Computed values

| formula | symmetry | system | theory | remark | isotropic ²⁹Si hyperfine coupling a [MHz] | axial ²⁹Si hyperfine coupling b (A∥ = a + 2b) [MHz] |
|---|---|---|---|---|---|---|
| diamond cubic Si | Fd-3m | interstitial Ge, charge +1, spin 1/2, about C3v symmetry, nucleus: Si with 4 Si at 2.38 to 2.40 Å and 1 Ge at 2.71 Å, 2.71 Å from the atom with the most spin | hybrid DFT (HSE06) | this charge is never the stable one; probably depends on the cell's size; the isotropic part lacks core polarization | -126 | 1.05 |